Simulation summary

O diffusion along the coincidence interface of Rh(111) with two sheets of graphene (13:16 surface unit cell match, twist angle 13.9°, graphene strain -1.6% and -1.6%) was studied in rev-vdW-DF2 (remark: the same calculation in r2SCAN missed its lab check; an idealized interface), where its migration barrier of the interstitial O (along [-101]) equals 0.73 eV and its migration barrier of the interstitial O (along [1-21]) equals 0.73 eV.
Within RPBE, O diffusion along the Σ9 (221)[1-10] STGB in fcc Rh (remark: the same calculation in r2SCAN missed its lab check) is found to have a migration barrier of the interstitial O (along [1-10]) of 0.17 eV and a migration barrier of the interstitial O (along [11-4]) of 1.38 eV.
Within RPBE, O diffusion along the fcc Al Σ3[1-10](112) STGB (remark: the same calculation in r2SCAN missed its lab check) is found to have a migration barrier of the interstitial O (along [1-10]) of 0.38 eV and a migration barrier of the interstitial O (along [11-1]) of 0.90 eV.
O diffusion in bulk hcp Ru was studied in r2SCAN (remark: this method missed its lab check), where its migration barrier of the interstitial O equals 1.13 eV.